Task: estimate the r2SCAN+rVV10 result for Hf₀.₅Zr₀.₅O₂:Sb (Pca2₁, 12.5% cation-site substitution, 3.12% of O sites vacant for charge balance) (fully relaxed, one Hf₁₄Zr₁₄Sb₄O₆₂ special quasirandom structure (SQS), single-domain, x_1 along the long axis and x_3 along P, with P referenced to fluorite) (remark: not checked against measurements; uncertain, as one strain is very soft; functionals disagree widely).
Answer: piezoelectric strain coefficient d33 -5.2 pm/V

Task: estimate the r2SCAN+rVV10 result for La-doped wurtzite GaN with La on 41.7% of cation sites (unstressed single-domain crystal, disorder represented by a single Ga₂₈La₂₀N₄₈ quasirandom cell) (remark: this method missed its lab check; uncertain, as one strain is very soft).
Answer: piezoelectric strain coefficient d33 18.4 pm/V, piezoelectric strain coefficient d31 -11.1 pm/V and piezoelectric strain coefficient d15 -29.1 pm/V

Task: estimate the HSE result for wurtzite AlN with Ca on 4.17% of the cation sites and O on 4.17% of the anion sites (stress-free, one quasi-random Al46Ca2N46O2 cell, single domain) (remark: the same calculation in r2SCAN+rVV10 missed its lab check).
Answer: piezoelectric strain coefficient d33 6.4 pm/V, piezoelectric strain coefficient d31 -2.6 pm/V, piezoelectric strain coefficient d15 -3.0 pm/V and effective d33,f of a film clamped by its substrate, along c 4.69 pm/V

Q: What does GGA-PBEsol give for Hf₀.₅Zr₀.₅O₂:Ge (polar orthorhombic, Pca2_1) with Ge on 3.12% of cation sites and 3.12% of O sites vacant, the vacancies uncompensated (fully relaxed, one Zr₁₆Hf₁₅GeO₆₂ special quasirandom structure (SQS), single-domain, x_1 along the long axis and x_3 along P, with P referenced to fluorite) (remark: not checked against measurements)?
A: The piezoelectric strain coefficient d33 is -2.5 pm/V, the piezoelectric strain coefficient d31 is -2.3 pm/V, the piezoelectric strain coefficient d32 is -3.3 pm/V, the piezoelectric strain coefficient d15 is -2.8 pm/V, the piezoelectric strain coefficient d24 is 8.8 pm/V and the effective d33,f of a film clamped by its substrate, along c is -4.36 pm/V.

Q: What does r²SCAN give for HfO₂ in the polar orthorhombic Pca2_1 structure with La replacing 6.25% and Sc replacing 6.25% of the cations, charge-balanced by vacancies on 3.12% of the O sites (fully relaxed, one Hf₂₈La₂Sc₂O₆₂ special quasirandom structure (SQS), single-domain, x_1 along the long axis and x_3 along P, with P referenced to fluorite) (remark: not checked against measurements)?
A: The piezoelectric strain coefficient d33 is -2.1 pm/V, the piezoelectric strain coefficient d31 is -3.1 pm/V, the piezoelectric strain coefficient d32 is -2.9 pm/V, the piezoelectric strain coefficient d15 is -3.8 pm/V, the piezoelectric strain coefficient d24 is 5.6 pm/V and the effective d33,f of a film clamped by its substrate, along c is -3.82 pm/V.

Q: What does LDA give for polar orthorhombic (Pca21) ZrO2 with Gd on 3.12% of the cation sites and Nb on 3.12% of the cation sites (stress-free, one quasi-random Zr30GdNbO64 cell, single domain, axis 1 the long one and 3 along the polarization as counted from fluorite) (remark: not checked against measurements)?
A: The piezoelectric strain coefficient d33 is -3.7 pm/V, the piezoelectric strain coefficient d31 is -1.0 pm/V, the piezoelectric strain coefficient d32 is -2.8 pm/V, the piezoelectric strain coefficient d15 is -2.1 pm/V, the piezoelectric strain coefficient d24 is 9.5 pm/V and the effective d33,f of a film clamped by its substrate, along c is -5.04 pm/V.

Q: What does GGA-PBEsol give for Te-doped polar orthorhombic Hf₀.₅Zr₀.₅O₂ (Pca2₁) with Te on 3.12% of cation sites (fully relaxed, one Zr₁₆Hf₁₅TeO₆₄ special quasirandom structure (SQS), single-domain, x_1 along the long axis and x_3 along P, with P referenced to fluorite) (remark: not checked against measurements)?
A: The piezoelectric strain coefficient d33 is -1.9 pm/V, the piezoelectric strain coefficient d31 is -2.7 pm/V, the piezoelectric strain coefficient d32 is -2.2 pm/V, the piezoelectric strain coefficient d15 is -3.0 pm/V, the piezoelectric strain coefficient d24 is 8.1 pm/V and the effective d33,f of a film clamped by its substrate, along c is -3.52 pm/V.

Q: What does r²SCAN give for substoichiometric polar Pca2_1 Hf₀.₂₅Zr₀.₇₅O₂ with uncompensated oxygen vacancies occupying 3.12% of the O sublattice (fully relaxed, one Zr₂₄Hf₈O₆₂ special quasirandom structure (SQS), single-domain, x_1 along the long axis and x_3 along P, with P referenced to fluorite) (remark: not checked against measurements)?
A: The piezoelectric strain coefficient d33 is -3.3 pm/V, the piezoelectric strain coefficient d31 is -2.8 pm/V, the piezoelectric strain coefficient d32 is -2.4 pm/V, the piezoelectric strain coefficient d15 is -3.2 pm/V, the piezoelectric strain coefficient d24 is 7.9 pm/V and the effective d33,f of a film clamped by its substrate, along c is -4.95 pm/V.

Task: estimate the r2SCAN+rVV10 result for Ce-doped polar orthorhombic HfO₂ (Pca2₁) with Ce on 9.38% of cation sites (fully relaxed, one Hf₂₉Ce₃O₆₄ special quasirandom structure (SQS), single-domain, x_1 along the long axis and x_3 along P, with P referenced to fluorite) (remark: not checked against measurements).
Answer: piezoelectric strain coefficient d33 -2.7 pm/V, piezoelectric strain coefficient d31 -2.4 pm/V, piezoelectric strain coefficient d32 -1.6 pm/V, piezoelectric strain coefficient d15 -2.1 pm/V, piezoelectric strain coefficient d24 7.1 pm/V and effective d33,f of a film clamped by its substrate, along c -4.00 pm/V

Q: What does LDA give for wurtzite AlN with Hf on 8.33% of the cation sites and C on 8.33% of the anion sites (stress-free, one quasi-random Al44Hf4C4N44 cell, single domain) (remark: the same calculation in r2SCAN+rVV10 missed its lab check)?
A: The piezoelectric strain coefficient d33 is 9.5 pm/V, the piezoelectric strain coefficient d31 is -3.5 pm/V, the piezoelectric strain coefficient d15 is -2.4 pm/V and the effective d33,f of a film clamped by its substrate, along c is 7.00 pm/V.

Q: What does HSE give for wurtzite AlN co-doped with Ca (4.17% of cation sites) and Ta (2.08% of cation sites) (unstressed single-domain crystal, disorder represented by a single Al₄₅Ca₂TaN₄₈ quasirandom cell) (remark: the same calculation in r2SCAN+rVV10 missed its lab check)?
A: The piezoelectric strain coefficient d33 is 6.7 pm/V, the piezoelectric strain coefficient d31 is -2.7 pm/V, the piezoelectric strain coefficient d15 is -2.9 pm/V and the effective d33,f of a film clamped by its substrate, along c is 4.83 pm/V.

Task: estimate the HSE result for wurtzite AlN doped with La (16.7% of all cation sites), with the dopants filling adjacent c-planes in sequence (variable-cell relaxation to zero stress, Al₄₀La₈N₄₈ supercell, single-domain state) (remark: the same calculation in r2SCAN+rVV10 missed its lab check; uncertain, as one strain is very soft).
Answer: piezoelectric strain coefficient d33 6.4 pm/V, piezoelectric strain coefficient d31 -2.8 pm/V and piezoelectric strain coefficient d15 -33.8 pm/V